Q: What does r2SCAN+rVV10 give for K(NH₃)₂I [C2/c, no. 15]?
A: The zz component of the K electric-field-gradient tensor in its principal axis system is -0.78 ×10²¹ V/m², the η of the EFG at K is 0.62, the magnitude of the K quadrupole coupling constant is 1.14 MHz, the highest NQR transition frequency for K is 0.606 MHz, the zz component of the N electric-field-gradient tensor in its principal axis system is -7.60 ×10²¹ V/m² and the η of the EFG at N is 0.03.

Q: What does r2SCAN meta-GGA give for antimony-121 Mössbauer spectra of Ti₅Ga₂Sb [I4/mcm, no. 140]?
A: The isomer shift (IS) at the Sb site relative to InSb is 2.43 mm/s, the electric quadrupole interaction parameter eQV_zz for antimony is -1.67 mm/s, the zz component of the Sb electric-field-gradient tensor in its principal axis system is 3.81 ×10²¹ V/m² and the η of the EFG at Sb is 0.17.

Q: What does r2SCAN meta-GGA give for ordered Ta₀.₅Nb₀.₅B₂ [Immm, no. 71]?
A: The average net Bader charge per Ta atom is 1.55 e, the average net Bader charge per Nb atom is 1.39 e and the average net Bader charge per B atom is -0.74 e.

Q: What does r2SCAN+rVV10 shifted to the HSE06 gap give for V2Se3 [C2/m]?
A: The calculated optical absorption onset relative to Eg is 0.08 eV, the lowest photon energy with direct absorption coefficient α_dir ≥ 10 μm⁻¹ is 0.61 eV, the direct-transition absorption coefficient α(589 nm) is 33 per μm and the maximum theoretical PV efficiency for a 0.5-micrometer-thick absorber (direct absorption only) is 5.3 %.

Q: What does r2SCAN+rVV10 give for K₂P₃ [Fmmm, no. 69]?
A: The conduction-band density-of-states effective mass is 0.78 m_0, the effective density of states in the conduction band at 300 K is 1.7e+19 cm⁻³, the energy separation to the next conduction band is 0.30 eV, the mh* is 0.77 m_0, the density of states effective mass of holes is 0.85 m_0 and the effective density of states at the valence band edge at 300 K is 2e+19 cm⁻³.

Q: What does r2SCAN meta-GGA give for La₂MgIr₃P₄ [P-4m2, no. 115]?
A: The unscreened Drude plasma frequency ħω_p is 4.07 eV, the smallest principal Drude plasma energy ħω_p is 2.77 eV, the lowest plasmon energy is 17.32 eV, the absorptance averaged over the solar spectrum in the opaque limit is 50 %, the fraction of daylight transmitted by a 10-nm-thick film is 41 % and the hyperbolic window width is 0.00 eV.

Task: estimate the r2SCAN meta-GGA result for LaRu₂CP [Cmcm, no. 63].
Answer: unscreened Drude plasma frequency ħω_p 3.13 eV, smallest principal Drude plasma energy ħω_p 2.20 eV, lowest plasmon energy 16.11 eV, absorptance averaged over the solar spectrum in the opaque limit 47 %, fraction of daylight transmitted by a 10-nm-thick film 24 % and hyperbolic window width 0.00 eV

Task: estimate the r2SCAN meta-GGA result for Y2Ag2Au [I4/mmm].
Answer: hyperbolic window width 0.00 eV and average imaginary part of the interband relative permittivity (800–2500 nm) 25

Task: estimate the r2SCAN meta-GGA result for La₅Si₂Sb [I4/mcm, no. 140].
Answer: fractional change in magnetic moment per fractional change in volume 1.02 and B 50.0 GPa

Q: What does r2SCAN meta-GGA give for Hf2NiGa3 [Cm]?
A: The L* is 74, the CIELAB a* (+ red, − green) is 1, the yellowness (b*) is 0.00 and the C* value in CIELAB color space is 1.

Q: What does r2SCAN meta-GGA give for HfNiZnAl [F-43m, no. 216]?
A: The cell volume per atom is 14.7 Å3/atom.

Q: What does r2SCAN+rVV10 give for C₅H₈N₄O₃ [P2₁, no. 4]?
A: The average net Bader charge per C atom is 0.42 e, the average net Bader charge per H atom is 0.34 e, the average net Bader charge per O atom is -0.58 e and the average net Bader charge per N atom is -0.77 e.